{"compound": "Y4SnC2Bi", "space_group": "P-6m2", "system": "(11-20) surface, t_film = 7.2 Å", "method": "HSE", "work function φ [eV]": 2.44}
{"compound": "MgPb2S2Se", "space_group": "P3m1", "system": "Se-site Sb, substituted fraction x = 1/4", "method": "MACE-MPA-0 (machine-learned potential)", "substitution energy [eV]": 2.01}
{"compound": "Ba4NiO6", "space_group": "R-3c", "system": "neutral interstitial Li, 44-atom supercell", "method": "r²SCAN", "calculated widest gap in the density of states around EF [eV]": 1.133, "calculated HOMO-LUMO gap [eV]": 1.133}
{"compound": "LuBiO4", "space_group": "C2/c", "system": "(010) surface, 10.9 Å film", "method": "HSE", "E_vac − E_VBM [eV]": 8.25}